Computed values

Formula; Space group; Case; Functional; Result
O6 Sc1 Ta1 Zr1; P4₂nm, tetragonal; -; DFT (r2SCAN); "lattice constant a 4.799 Å; lattice constant c 9.518 Å"
Ag1 Ba1 Mg2 Zn1; I4mm, tetragonal; -; DFT (r2SCAN); "lattice constant a 4.608 Å; lattice constant c 12.38 Å"
Zr2Ir3PtSi4; C222; Hf substituting for Zr, 1 in 6; DFT (r2SCAN); "lattice constant a 5.591 Å; lattice constant b 5.594 Å; lattice constant c 10.07 Å; mean distance from the doped site to its 16 nearest neighbours 3.109 Å; change in volume per atom -0.187 %"
Ag1 As1 S1; Pnma, orthorhombic; Bi_As, 1 of 8 replaced; DFT (r2SCAN); "lattice constant a 12.09 Å; lattice constant b 3.963 Å; lattice constant c 6.027 Å; mean distance from the doped site to its nearest neighbour 2.510 Å; change in volume per atom 2.691 %"